* BiTeSe4 [P-1], sheet, 1 layer: LDA cleavage energy E_cl 0.35 J m-2
* TiSn2S2Se4 [C2/m], sheet, 1 layer: rVV10 cleavage energy E_cl 0.37 J m-2